Sm2MoMn3Ge4 [Pm], (11-1) surface | r²SCAN | γ_surf 1.0 J/m²
Sn4Pd5Co2Sc4(101) [P-42m, No. 111] | r²SCAN | γ_surf 1.3 J/m²
BaPtI4 [I4/mcm], (114) surface | r²SCAN | γ_surf 0.2 J/m²
YMoO3 [Pnma], (100) surface | r2SCAN+U | γ_surf 1.6 J/m²
KCo3Os4O12 [Im-3], (301) surface | r²SCAN | γ_surf 1.3 J/m²
Ni2Co(0001) [P-3m1, No. 164] | r²SCAN | γ_surf 2.0 J/m²
Ga3ZnMn4(111) [P4/mmm, No. 123] | r²SCAN | γ_surf 1.4 J/m²
Zn2SiO4(121) [Imma, No. 74] | r²SCAN | γ_surf 1.0 J/m²
Ag2TlIO6(01-15) [R-3, No. 148] | r2SCAN+rVV10 | γ_surf 0.9 J/m²
CsRb2AuPb3Sn [Pmn21], (201) surface | r2SCAN+rVV10 (remark: may be polar) | γ_surf 0.3 J/m²
zavaritskite (BiOF), (101) facet | r²SCAN | γ_surf 0.5 J/m²
Co7BeSi3 [R3m], (0001) surface | PBEsol | γ_surf 2.4 J/m²
Mo3Mn [P4/mmm], (101) surface | r²SCAN | γ_surf 2.8 J/m²
TlKBr4(123) [I4_1/a, No. 88] | r2SCAN+rVV10 | γ_surf 0.2 J/m²
W2Mo2CH2(110) [Pbam, No. 55] | r²SCAN | γ_surf 2.8 J/m²
Fe2MnY3C6(302) [Amm2, No. 38] | r²SCAN | γ_surf 1.7 J/m²